When an isolated pair of neutral Ti and W atoms (lowest electronic state found, spin-unrestricted) is calculated with scalar-relativistic CCSD(T) (remark: less sure, as one determinant describes the pair poorly; unlike r2SCAN's), the N↑ − N↓ at 1.8 Å separation is 2 and the N↑ − N↓ at 2 Å separation is 0.00.
When the Se + Kr system (two neutral atoms in free space) (lowest electronic state found, spin-unrestricted) is calculated with scalar-relativistic r2SCAN, the N↑ − N↓ at 2.2 Å separation is 0.00, the N↑ − N↓ at 2.4 Å separation is 0.00, the N↑ − N↓ at 2.6 Å separation is 2, the N↑ − N↓ at 2.8 Å separation is 2, the N↑ − N↓ at 3 Å separation is 2 and the N↑ − N↓ at 3.25 Å separation is 2.
When an isolated pair of neutral N and Sc atoms (lowest electronic state found, spin-unrestricted) is calculated with scalar-relativistic CCSD(T) (remark: unlike r2SCAN's), the N↑ − N↓ at 0.125 Å separation is 2, the N↑ − N↓ at 0.15 Å separation is 2, the N↑ − N↓ at 0.2 Å separation is 2, the N↑ − N↓ at 0.25 Å separation is 2, the N↑ − N↓ at 0.3 Å separation is 2 and the N↑ − N↓ at 0.35 Å separation is 2.
When the B + V system (two neutral atoms in free space) (lowest electronic state found, spin-unrestricted) is calculated with scalar-relativistic LDA (remark: unlike r2SCAN's), the N↑ − N↓ at 0.125 Å separation is 2, the N↑ − N↓ at 0.15 Å separation is 2, the N↑ − N↓ at 0.2 Å separation is 2, the N↑ − N↓ at 0.25 Å separation is 2, the N↑ − N↓ at 0.3 Å separation is 2 and the N↑ − N↓ at 0.35 Å separation is 2.
When the C + Ta system (two neutral atoms in free space) (lowest electronic state found, spin-unrestricted) is calculated with scalar-relativistic MP2 (remark: unlike r2SCAN's), the N↑ − N↓ at 1 Å separation is 1.
We ran scalar-relativistic LDA on the Na + Ge system (two neutral atoms in free space) (lowest electronic state found, spin-unrestricted) (remark: unlike r2SCAN's) and found that its N↑ − N↓ at 1.3 Å separation is 1.
We ran scalar-relativistic r2SCAN on the Xe + W system (two neutral atoms in free space) (lowest electronic state found, spin-unrestricted) and found that its N↑ − N↓ at 1.8 Å separation is 4, its N↑ − N↓ at 2 Å separation is 4, its N↑ − N↓ at 2.2 Å separation is 6, its N↑ − N↓ at 2.4 Å separation is 6, its N↑ − N↓ at 2.6 Å separation is 6 and its N↑ − N↓ at 2.8 Å separation is 6.
We ran scalar-relativistic MP2 on an isolated pair of neutral Ar and Sr atoms (lowest electronic state found, spin-unrestricted) (remark: less sure, as one determinant describes the pair poorly; unlike r2SCAN's) and found that its N↑ − N↓ at 1.1 Å separation is 2.
When the Mg + Zr system (two neutral atoms in free space) (lowest electronic state found, spin-unrestricted) is calculated with scalar-relativistic CCSD(T) (remark: unlike r2SCAN's), the N↑ − N↓ at 1 Å separation is 0.00, the N↑ − N↓ at 1.4 Å separation is 0.00, the N↑ − N↓ at 1.5 Å separation is 0.00 and the N↑ − N↓ at 1.8 Å separation is 0.00.
We ran scalar-relativistic r2SCAN on the P + Ir system (two neutral atoms in free space) (lowest electronic state found, spin-unrestricted) and found that its N↑ − N↓ at 1.2 Å separation is 0.00, its N↑ − N↓ at 1.3 Å separation is 0.00, its N↑ − N↓ at 1.4 Å separation is 0.00, its N↑ − N↓ at 1.5 Å separation is 0.00, its N↑ − N↓ at 1.6 Å separation is 0.00 and its N↑ − N↓ at 1.8 Å separation is 0.00.
We ran scalar-relativistic MP2 on the S + Re system (two neutral atoms in free space) (lowest electronic state found, spin-unrestricted) (remark: unlike r2SCAN's) and found that its N↑ − N↓ at 1.8 Å separation is 1.
When an isolated pair of neutral Sb atoms (lowest electronic state found, spin-unrestricted) is calculated with scalar-relativistic r2SCAN, the N↑ − N↓ at 0.8 Å separation is 2, the N↑ − N↓ at 0.9 Å separation is 0.00, the N↑ − N↓ at 1 Å separation is 0.00, the N↑ − N↓ at 1.1 Å separation is 0.00, the N↑ − N↓ at 1.2 Å separation is 0.00 and the N↑ − N↓ at 1.3 Å separation is 0.00.
When the Ge + Mo system (two neutral atoms in free space) (lowest electronic state found, spin-unrestricted) is calculated with scalar-relativistic r2SCAN, the N↑ − N↓ at 1.3 Å separation is 4, the N↑ − N↓ at 1.4 Å separation is 4, the N↑ − N↓ at 1.5 Å separation is 4, the N↑ − N↓ at 1.6 Å separation is 4 and the N↑ − N↓ at 1.8 Å separation is 4.
When the Ar + Xe system (two neutral atoms in free space) (lowest electronic state found, spin-unrestricted) is calculated with scalar-relativistic LDA (remark: unlike r2SCAN's), the N↑ − N↓ at 1.3 Å separation is 0.00.
We ran scalar-relativistic CCSD(T) on the In + La system (two neutral atoms in free space) (lowest electronic state found, spin-unrestricted) (remark: unlike r2SCAN's) and found that its N↑ − N↓ at 2.4 Å separation is 0.00.
When the Zn + In system (two neutral atoms in free space) (lowest electronic state found, spin-unrestricted) is calculated with scalar-relativistic PBE0 (remark: unlike r2SCAN's), the N↑ − N↓ at 1.5 Å separation is 1.
When an isolated pair of neutral V and Ga atoms (lowest electronic state found, spin-unrestricted) is calculated with scalar-relativistic ωB97M-V (remark: unlike r2SCAN's), the N↑ − N↓ at 1.6 Å separation is 2 and the N↑ − N↓ at 2.2 Å separation is 4.
When an isolated pair of neutral Ca and In atoms (lowest electronic state found, spin-unrestricted) is calculated with scalar-relativistic r2SCAN, the N↑ − N↓ at 2 Å separation is 3, the N↑ − N↓ at 2.2 Å separation is 3, the N↑ − N↓ at 2.4 Å separation is 3 and the N↑ − N↓ at 2.6 Å separation is 3.
We ran scalar-relativistic MP2 on the C + Ba system (two neutral atoms in free space) (lowest electronic state found, spin-unrestricted) (remark: unlike r2SCAN's) and found that its N↑ − N↓ at 0.15 Å separation is 0.00, its N↑ − N↓ at 0.2 Å separation is 0.00 and its N↑ − N↓ at 0.25 Å separation is 0.00.
We ran scalar-relativistic ωB97M-V on the Mn + Re system (two neutral atoms in free space) (lowest electronic state found, spin-unrestricted) (remark: unlike r2SCAN's) and found that its N↑ − N↓ at 2.2 Å separation is 0.00.
When the As + In system (two neutral atoms in free space) (lowest electronic state found, spin-unrestricted) is calculated with scalar-relativistic r2SCAN, the N↑ − N↓ at 0.9 Å separation is 0.00, the N↑ − N↓ at 1 Å separation is 0.00, the N↑ − N↓ at 1.1 Å separation is 0.00, the N↑ − N↓ at 1.2 Å separation is 0.00, the N↑ − N↓ at 1.3 Å separation is 0.00 and the N↑ − N↓ at 1.4 Å separation is 0.00.
We ran scalar-relativistic r2SCAN on the Ti + Kr system (two neutral atoms in free space) (lowest electronic state found, spin-unrestricted) (remark: spin-contaminated, so the true ground state's may differ) and found that its N↑ − N↓ at 1.2 Å separation is 0.00, its N↑ − N↓ at 1.3 Å separation is 0.00 and its N↑ − N↓ at 1.4 Å separation is 0.00.
We ran scalar-relativistic r2SCAN on the Cs + Ir system (two neutral atoms in free space) (lowest electronic state found, spin-unrestricted) and found that its N↑ − N↓ at 1.5 Å separation is 0.00, its N↑ − N↓ at 1.6 Å separation is 0.00, its N↑ − N↓ at 1.8 Å separation is 0.00, its N↑ − N↓ at 2 Å separation is 0.00, its N↑ − N↓ at 2.2 Å separation is 2 and its N↑ − N↓ at 2.4 Å separation is 2.
When the B + Ti system (two neutral atoms in free space) (lowest electronic state found, spin-unrestricted) is calculated with scalar-relativistic LDA (remark: unlike r2SCAN's), the N↑ − N↓ at 0.25 Å separation is 3.
When the Nb + In system (two neutral atoms in free space) (lowest electronic state found, spin-unrestricted) is calculated with scalar-relativistic r2SCAN (remark: spin-contaminated, so the true ground state's may differ), the N↑ − N↓ at 0.4 Å separation is 0.00 and the N↑ − N↓ at 0.45 Å separation is 0.00.
We ran scalar-relativistic r2SCAN on the B + Sn system (two neutral atoms in free space) (lowest electronic state found, spin-unrestricted) and found that its N↑ − N↓ at 0.125 Å separation is 1, its N↑ − N↓ at 0.15 Å separation is 1, its N↑ − N↓ at 0.2 Å separation is 1, its N↑ − N↓ at 0.25 Å separation is 1, its N↑ − N↓ at 0.3 Å separation is 1 and its N↑ − N↓ at 0.35 Å separation is 1.
We ran scalar-relativistic r2SCAN on the Si + Ag system (two neutral atoms in free space) (lowest electronic state found, spin-unrestricted) and found that its N↑ − N↓ at 0.2 Å separation is 1, its N↑ − N↓ at 0.25 Å separation is 1, its N↑ − N↓ at 0.3 Å separation is 1, its N↑ − N↓ at 0.35 Å separation is 1, its N↑ − N↓ at 0.4 Å separation is 1 and its N↑ − N↓ at 0.45 Å separation is 1.
We ran scalar-relativistic CCSD(T) on the B + Cd system (two neutral atoms in free space) (lowest electronic state found, spin-unrestricted) (remark: unlike r2SCAN's) and found that its N↑ − N↓ at 0.35 Å separation is 1, its N↑ − N↓ at 0.5 Å separation is 1, its N↑ − N↓ at 0.9 Å separation is 1, its N↑ − N↓ at 1.5 Å separation is 1 and its N↑ − N↓ at 1.6 Å separation is 1.
When an isolated pair of neutral Al and Au atoms (lowest electronic state found, spin-unrestricted) is calculated with scalar-relativistic MP2 (remark: unlike r2SCAN's), the N↑ − N↓ at 0.6 Å separation is 0.00, the N↑ − N↓ at 1 Å separation is 4 and the N↑ − N↓ at 1.2 Å separation is 0.00.
We ran scalar-relativistic r2SCAN on the Ru + Sb system (two neutral atoms in free space) (lowest electronic state found, spin-unrestricted) (remark: spin-contaminated, so the true ground state's may differ) and found that its N↑ − N↓ at 2.2 Å separation is 1.
We ran scalar-relativistic CCSD(T) on the P + Ni system (two neutral atoms in free space) (lowest electronic state found, spin-unrestricted) (remark: unlike r2SCAN's) and found that its N↑ − N↓ at 0.35 Å separation is 3 and its N↑ − N↓ at 0.8 Å separation is 1.
We ran scalar-relativistic r2SCAN on an isolated pair of neutral N and Na atoms (lowest electronic state found, spin-unrestricted) and found that its N↑ − N↓ at 0.7 Å separation is 0.00, its N↑ − N↓ at 0.8 Å separation is 0.00, its N↑ − N↓ at 0.9 Å separation is 0.00, its N↑ − N↓ at 1 Å separation is 0.00, its N↑ − N↓ at 1.1 Å separation is 0.00 and its N↑ − N↓ at 1.2 Å separation is 0.00.